compound  theory  remark  thermodynamic threshold energy at 0 K [eV]
reaction GeHFCl(g) + e⁻ → GeHF(g) + Cl⁻(g)  r²SCAN-D4//ωB97X-D3(BJ)  not checked against measurements  -0.76